Simulation summary

compound	space group	theory	formation energy [eV per atom]
orthorhombic ScZr2Ag3Al3	Amm2, #38	DFT-r2SCAN	-0.3